Formula  Symmetry  System  Theory  Result  observed
rock-salt RbBr  Fm-3m  on the r2SCAN+D4 structure  r2SCAN meta-GGA  clamped-ion dielectric permittivity ε(∞) 2.42  electronic permittivity 2.33
CsBiGeS4  P21/c  -  vdW-DF3-opt2  theoretical energy band gap 1.7 eV  CsBiGeS4 (monoclinic): band gap 2.28 eV